* Cu₁₂Si₃S₈ [Fm3̄m, cubic]: HSE06 calculated min. direct gap 1.85 eV, calculated density 2.83 g/cm^3, decomposition energy (negative if stable) 232 meV per atom
* Zn₂SeS [P4̄m2, tetragonal]: QSGW with the vertex fundamental gap from vertex-corrected quasiparticle self-consistent GW 3.34 eV, vertex-corrected QSGW direct band gap 3.34 eV
* P-phase NaNbO₃ [Pbcm, orthorhombic]: DD-r2SCANH with spin-orbit coupling difference between the lowest direct and fundamental band gaps (E_dir − Eg) in DD-r2SCANH 0.00 eV
* Ag₄AsPS₆ [Cm, monoclinic]: r2SCAN calculated density 4.65 g/cm^3, decomposition energy (negative if stable) 26 meV per atom, E_coh 3.16 eV/atom